| Compound | System | Method | Remark | Core-level Zr 3d5/2 binding-energy shift (relative to the substrate's own line) [eV] |
|---|---|---|---|---|
| hydroxylated monoclinic ZrO2(-111) surface (4.5 bridging OH/nm²) | surface Zr atom (bonded to 6 O, and to O of the adsorbate; 1.8 Å below the adsorbate-free surface's top heavy atom; one of 2 alike) beside reacted HCOOH (split into CHO2 (on Zr) and H (on O)), coverage = 0.75/nm2 | HSE06 ΔSCF on r²SCAN+rVV10 geometries | its lab check passed, but had no case like this; other products may be lower; less sure for a transition metal in a compound | 0.14 |